Task: estimate the ωB97X-D3(BJ) result for the gas-phase ligand exchange RuOF4 + Al(C2H5)3 → RuO(C2H5)F3 + Al(C2H5)2F.
Answer: length of the newly formed Ru–C bond in the first product 2.04 Å, Ru-C Mayer BO (bond formed, product 1) 0.95, Hirshfeld partial charge on the Ru atom of the first product 0.87 e, new Al–F bond length in the second product 1.67 Å, Mayer bond order of the second product's new aluminum–fluorine bond 1.06 and Hirshfeld atomic charge of Al in the second reaction product 0.63 e